PBE run on CrNbSe₄ (space group P2/m, monoclinic) finished: magnetization M = 0.42 Bohr magnetons per atom